Calculated properties

r2SCAN predicts that BiOSe (space group I4/mmm) has a calculated minimum vertical gap between the valence and conduction bands of 0.85 eV.
r2SCAN gives GaAl3Ge4As4O24 (space group Pmm2) an ε_∞ (r2SCAN) of 3.88.
r2SCAN predicts that FeNiIn (space group F-43m) (elements: metals) has a minimum swap energy ΔE_swap over pairs of unlike atoms of 0.36 eV.
r2SCAN predicts that the (10-11) surface of LaFe3Pt2 (space group P6/mmm) has a specific surface energy of 1.63 J m⁻².